Crystal; Method; Remark; E_m of the Ag vacancy along [001] [eV]; E_m of the Ag vacancy along [1-30] [eV]; Diffusion barrier of the Ag self-interstitial along [001] [eV]; Diffusion barrier of the Ag self-interstitial along [1-30] [eV]
self-diffusion along the (310)[001] Σ5 symmetric tilt grain boundary of fcc Ag; r²SCAN; this method missed its lab check; 0.30; 0.40; 0.18; 0.40